First-principles data

Within r²SCAN on r²SCAN+rVV10 geometries, a surface Hf atom (bonded to 6 O, and to Cl of the adsorbate; 1.6 Å below the adsorbate-free surface's top heavy atom; one of 2 alike) beside the adsorbed product of the step O-H* + SiCl4 → O-SiCl3* + HCl on hydroxylated monoclinic HfO2 (-111) facet with 2.3 terminal OH and 2.3 μ-OH groups per nm² (coverage 0.76 per nm²) (remark: the product may have lower forms) is found to have a Bader atomic charge q(Hf) in the electronic ground state of 2.64 e and a QTAIM charge of Hf in the presence of the core hole, including the hole's charge of 2.77 e.
a single Ru adatom on bare wurtzite ZnO(10-10) was studied in rev-vdW-DF2 (remark: the same calculation in r2SCAN+rVV10 missed its lab check on metal adatoms; the adatom is metastable, as it's lower once it enters or rearranges the surface; functionals disagree on its spin), where its adsorption energy referenced to the isolated gas-phase atom (negative if bound) equals -2.474 eV.